DFT results

monoclinic Ga2S3 [Cc, #9] / revPBE / theoretical smallest direct gap: 2.090 eV; vs experiment: optical gap = 3.44 eV (α, monoclinic)
Sn3S2Se4 [R3, #146], P = 1.5 GPa / LDA (VWN) / theoretical smallest direct gap: 0.683 eV